With Meep, on r2SCAN with the gap of HSE06, we obtain for LiBa3Ru2O9 [Cmcm] an extinction ratio of the wire grid at 248 nm of 8.5 dB and a TM transmittance of the wire-grid polarizer at 248 nm of 69 %. Calculations on Au2Li4Te3 [P-3m1, no. 164] with Meep, on r2SCAN+D4 with the gap of HSE06 yield an extinction ratio of the wire grid at 248 nm of 43.3 dB and a TM transmittance of the wire-grid polarizer at 248 nm of 40 %. With Meep, on r2SCAN with the gap of HSE06, we obtain for Ti2PbSrO6 [Fm-3m, no. 225] an extinction ratio of the wire grid at 248 nm of 31.1 dB and a TM transmittance of the wire-grid polarizer at 248 nm of 34 %. Calculations on Mo3Bi10O24 [C2, no. 5] with Meep, on r2SCAN with the gap of HSE06 yield an extinction ratio of the wire grid at 248 nm of 15.9 dB and a TM transmittance of the wire-grid polarizer at 248 nm of 55 %.